First-principles data

MgYScPd3 (I4/mmm) / vdW-DF2 / calculated electronic band gap 0.00 eV
Sb2OS2 (Cmc21), (110) surface, 11.1 Å film / GGA-PBEsol / mean nearest-neighbour distance 2.199 Å / distance between the top and bottom atomic planes of the slab 11.72 Å / shortest interatomic distance 1.956 Å
Sc3Ir2Cu (Cmmm), neutral interstitial He atom (He_i), 24-atom cell / HSE / density of states within about 0.4 eV of the Fermi energy 0.376 states/eV per atom
Ba2Ta15O32 (R-3) / GGA-PBEsol / bulk modulus K 136 GPa
α-triniobium octabromide, sheet, 1 layer / rVV10 / enthalpy of formation -1.13 eV per atom
Nb3Mo5 (Im-3m), neutral Mo vacancy (next to 2 Mo and 6 Nb), 32-atom cell / r²SCAN+SOC / density of states within about 0.4 eV of the Fermi energy 0.646 states/eV per atom
RbMgCrBr6 (P312) / PBEsol+DMFT / calculated electronic band gap 1.78 eV
tetragonal diiron boride, C-on-B substitution (C_B), 1 in 8 / mBEEF (remark: doubtful: it includes the strain energy of another functional's geometry) / substitution energy 1.72 eV
Ti3SnC (Pm-3m) / r²SCAN / bulk modulus K 159 GPa
ordered Hf0.5Zr0.5SnS4(100) surface (I-4m2), 12.5 Å film / r²SCAN+D3(BJ)-ATM / ionisation energy 6.25 eV
Co3RhNi4Cu6 (Pm) / GGA-PBEsol / density of states within about 0.4 eV of the Fermi energy 0.965 states/eV per atom / degree of spin polarisation around EF -51.56 % / largest on-site spin moment 1.594 μB / mixing enthalpy with respect to R-3m Co2Ni2Cu3 and R-3m Rh2Ni2Cu3 1.366 meV per atom
TaRuGe (P-6m2) / r²SCAN+rVV10 (remark: doubtful: it includes the strain energy of another functional's geometry) / enthalpy of formation -0.37 eV per atom
kyanite (Al2SiO5) (P-1), Hg substituting for Al (site 2 of 4), 1 in 8 / optB86b-vdW / calculated max. energy gap near EF 3.501 eV / calculated gap between the highest occupied and lowest unoccupied levels 0.163 eV [experiment: undoped Al2SiO5 (kyanite, P-1): band gap 9.4 eV (300 K, normal-incidence specular reflectance)]
Hf2VRh5 (Pbam) / r²SCAN+rVV10+SOC / density of states within about 0.4 eV of the Fermi energy 0.652 states/eV per atom
Eu4Zn7CuGa8 (I-42m) / GGA-PBEsol (remark: not the ground state; doubtful: the k-mesh, or the interpolation on it, may be too coarse) / unit-cell parameter a 5.902 Å / lattice constant c 21.14 Å
Ti2NbC2N (I4mm), (110) surface, 13.0 Å film / optB88-vdW (remark: doubtful: it includes the strain energy of another functional's geometry) / surface energy σ 1.73 J/m²
La2Cu3MnGe4 (C222), Sb-on-Ge substitution (Sb_Ge) (site 1 of 3), 1 in 12 / r²SCAN / density of states within about 0.4 eV of the Fermi energy 0.294 states/eV per atom / degree of spin polarisation around EF 12.73 % / total spin magnetic moment of the cell 12.31 μB / largest on-site spin moment 3.967 μB
ScIn3S6 (P21/m), Y-on-Sc substitution (Y_Sc), 1 in 4 / HISS / calculated max. energy gap near EF 2.503 eV / calculated gap between the highest occupied and lowest unoccupied levels 2.503 eV
NiCu2In (P4/mmm), Cd-on-In substitution (Cd_In), 1 in 8 / GGA-PBEsol / substitution energy 0.29 eV
ZrNbTi6Si8 (P2/m), neutral Ti vacancy (V_Ti) (site 4 of 4), 32-atom cell, from the pure elements / TM (remark: doubtful: it includes the strain energy of another functional's geometry) / ΔEf 2.33 eV
MnIr2Al4 (R-3m) / DFT-LDA / density of states within about 0.2 eV of the Fermi energy 0.354 states/eV per atom / degree of spin polarisation around EF -23.30 % / largest on-site spin moment 2.941 μB
Mn2ZnO6(10-10) surface (P-31m), 12.4 Å film / r²SCAN / surface energy σ 0.34 J/m²
SrZrPd2(110) surface (P4/mmm), 4.8 Å film / HISS (remark: doubtful) / density of states within about 0.2 eV of the Fermi energy 0.501 states/eV per atom
Ca2MgZn4Ge3 (P-4m2), In-on-Mg substitution (In_Mg), 1 in 4 / HISS / density of states within about 0.4 eV of the Fermi energy 0.157 states/eV per atom
ordered In1.5Ga0.5O3 (R-3), Zn-on-Ga substitution (Zn_Ga) (site 2 of 2), 1 in 4 / r²SCAN / substitution energy 3.23 eV
CaSb3 (C2/m) / r²SCAN+D3(BJ)-ATM / density of states within about 0.4 eV of the Fermi energy 0.175 states/eV per atom
Mg3La4Y(110) surface (P4/mmm), 13.6 Å film / GGA-PBEsol / surface energy σ 0.89 J/m²
B2 VRu (Pm-3m), Hf substituting for V, 1 in 16 / AM05 (remark: doubtful: it includes the strain energy of another functional's geometry) / substitution energy -0.48 eV
CsRb2MgBr5(100) surface (Immm), 5.2 Å film / r²SCAN / calculated electronic band gap 4.46 eV
ZrTaC2 (P3m1), neutral antisite Zr on the Ta sublattice (Zr_Ta) (site 1 of 3), 36-atom cell, from the pure elements / DFT-LDA (remark: doubtful: it includes the strain energy of another functional's geometry) / ΔEf -0.76 eV
Ti3Mo2Pt(010) surface (Cmmm), 19.9 Å film / GGA-PBEsol / surface energy σ 2.36 J/m²
In5SnSb3Te (P1), Ge-on-In substitution (Ge_In) (site 5 of 5), 1 in 15 / HSE (remark: doubtful: it includes the strain energy of another functional's geometry) / substitution energy 1.50 eV